At the HSE06 level, a C dangling bond (backed by three Si, a C adatom over a second-layer C) with P in place of the C near the interface of SiO2 on the polar faces of 4H-SiC (0.4 Å into the amorphous SiO2 from interface 1, the Si face, (0001), of 4H-SiC against SiO2) (remark: one site in one model) shows a net spin moment (charge state +1) of 1 μB, a length of the P atom's shortest bond, to Si (charge state +1) of 2.346 Å, an intrinsic atomic orbital (IAO) charge of the P atom (charge state +1) of 0.00 e and a largest Hirshfeld spin of one atom, on P (charge state +1) of 0.48 μB.